When CuTlTe2 [I-42d] (-1.5% biaxial strain in the (001) plane, other dimensions held) is calculated with r2SCAN meta-GGA, the minimum optical phonon frequency ω<sub>min</sub> at the Γ point (imaginary modes negative) is 35.69 cm⁻¹. We ran r2SCAN meta-GGA on monoclinic CdHgSeTe<sub>3</sub>Zn<sub>2</sub> [Cm, No. 8] (-1% (001) biaxial strain) and found that its minimum optical phonon frequency ω<sub>min</sub> at the Γ point (imaginary modes negative) is 22.36 cm⁻¹. We ran GGA-PBEsol on hexagonal As<sub>2</sub>Ca<sub>3</sub>P [P-62m, No. 189] (uniaxially strained by +1.5% along [0001]) and found that its minimum optical phonon frequency ω<sub>min</sub> at the Γ point (imaginary modes negative) is 92.78 cm⁻¹. We ran GGA-PBEsol on CdScCsF6 [P312, #149] and found that its minimum optical phonon frequency ω<sub>min</sub> at the Γ point (imaginary modes negative) is 56.40 cm⁻¹. We ran HSE03 on tetragonal In<sub>4</sub>NP<sub>2</sub>Sb [P-4m2, No. 115] and found that its minimum optical phonon frequency ω<sub>min</sub> at the Γ point (imaginary modes negative) is 40.00 cm⁻¹. We ran rVV10 on α-Bi<sub>2</sub>O<sub>5</sub>Se [Aem2, No. 39] and found that its minimum optical phonon frequency ω<sub>min</sub> at the Γ point (imaginary modes negative) is 11.01 cm⁻¹. We ran EAM (force field) on hexagonal Co<sub>5</sub>Cu [P-62m, No. 189] and found that its minimum optical phonon frequency ω<sub>min</sub> at the Γ point (imaginary modes negative) is 129.8 cm⁻¹. We ran GGA-PBEsol on HfCoNiSi3 [R3m] (at 6 GPa) and found that its minimum optical phonon frequency ω<sub>min</sub> at the Γ point (imaginary modes negative) is 117.7 cm⁻¹. When unstrained AlCuS2 (chalcopyrite, I-42d) is measured, the refractive index is 2.4. When chalcopyrite AlCuS<sub>2</sub> [I-42d, No. 122] (uniaxially strained by +1% along [001]) is calculated with r2SCAN meta-GGA, the minimum optical phonon frequency ω<sub>min</sub> at the Γ point (imaginary modes negative) is 82.96 cm⁻¹, the average ε<sub>∞</sub> is 6.002, the n<sub>avg</sub> (long-wavelength limit, mean over directions) is 2.450 and the optical birefringence (extraordinary minus ordinary) is -0.008. When tetragonal AgCu<sub>3</sub>Pt<sub>2</sub> [P4/mmm, No. 123] is calculated with MACE-MPA-0 (machine-learned potential), the minimum optical phonon frequency ω<sub>min</sub> at the Γ point (imaginary modes negative) is 62.89 cm⁻¹. When CrB-type ScSi (pressurized to 7.5 GPa) is calculated with PET-OMat-S (machine-learned potential), the minimum optical phonon frequency ω<sub>min</sub> at the Γ point (imaginary modes negative) is 196.5 cm⁻¹. When tetragonal GeLi<sub>2</sub>PbTe<sub>4</sub> [I-42m, No. 121] is calculated with rev-vdW-DF2, the minimum optical phonon frequency ω<sub>min</sub> at the Γ point (imaginary modes negative) is -31.14 cm⁻¹. When O4WZn (P2/c) is measured, the refractive index is 2.2. We ran GGA-PBEsol on sanmartinite (O<sub>4</sub>WZn) and found that its minimum optical phonon frequency ω<sub>min</sub> at the Γ point (imaginary modes negative) is 87.32 cm⁻¹, its average ε<sub>∞</sub> is 5.429 and its n<sub>avg</sub> (long-wavelength limit, mean over directions) is 2.330. We ran r2SCAN meta-GGA on pyroxene-type BiGaO<sub>3</sub> (+0.75% (010) biaxial strain) and found that its minimum optical phonon frequency ω<sub>min</sub> at the Γ point (imaginary modes negative) is 16.30 cm⁻¹, its average ε<sub>∞</sub> is 4.751 and its n<sub>avg</sub> (long-wavelength limit, mean over directions) is 2.180. When tetragonal CdPb<sub>4</sub>SSe<sub>4</sub> [I-4m2, No. 119] (lattice parameters set to CdHg<sub>4</sub>SSe<sub>4</sub> values) is calculated with PET-OMAD-S (machine-learned potential), the minimum optical phonon frequency ω<sub>min</sub> at the Γ point (imaginary modes negative) is -88.00 cm⁻¹. We ran GGA-PBEsol on tetragonal Cu<sub>2</sub>LiPSe<sub>4</sub> [I-42m, No. 121] and found that its minimum optical phonon frequency ω<sub>min</sub> at the Γ point (imaginary modes negative) is 37.72 cm⁻¹. When monoclinic BiGe<sub>2</sub>SbSe<sub>5</sub> [Cm, No. 8] (+1% uniaxial deformation along [100], cell otherwise fixed) is calculated with r2SCAN meta-GGA, the minimum optical phonon frequency ω<sub>min</sub> at the Γ point (imaginary modes negative) is -77.50 cm⁻¹. When tetragonal BiMoSb [I4/mmm, No. 139] is calculated with rVV10, the minimum optical phonon frequency ω<sub>min</sub> at the Γ point (imaginary modes negative) is 10.12 cm⁻¹. When rhombohedral CoIn<sub>2</sub>NiSb<sub>2</sub> [R3m, No. 160] is calculated with PET-OMat-S (machine-learned potential), the minimum optical phonon frequency ω<sub>min</sub> at the Γ point (imaginary modes negative) is 75.41 cm⁻¹. We ran HSE06 hybrid DFT on hexagonal AuSbSr [P-6m2, No. 187] and found that its minimum optical phonon frequency ω<sub>min</sub> at the Γ point (imaginary modes negative) is 38.12 cm⁻¹. When HfV2C2 [R-3m] is calculated with GGA-PBEsol, the minimum optical phonon frequency ω<sub>min</sub> at the Γ point (imaginary modes negative) is 149.4 cm⁻¹. We ran PET-OMAD-S (machine-learned potential) on cubic AuCaSbSr [F-43m, No. 216] (uniaxially strained by -0.75% along [100]) and found that its minimum optical phonon frequency ω<sub>min</sub> at the Γ point (imaginary modes negative) is 42.56 cm⁻¹. We ran DFT-LDA on monoclinic BiBrSe [P2<sub>1</sub>/m, No. 11] (sheared by +2.25% between the [010] and [100] axes) and found that its minimum optical phonon frequency ω<sub>min</sub> at the Γ point (imaginary modes negative) is 28.94 cm⁻¹. We ran PET-OMAD-S (machine-learned potential) on monoclinic Cs<sub>3</sub>Rb<sub>5</sub>Se<sub>4</sub> [Pm, No. 6] and found that its minimum optical phonon frequency ω<sub>min</sub> at the Γ point (imaginary modes negative) is 22.77 cm⁻¹.